Simulation summary

## In3PO4 (space group P6_3, hexagonal)
r2SCAN results
bulk modulus: 19 GPa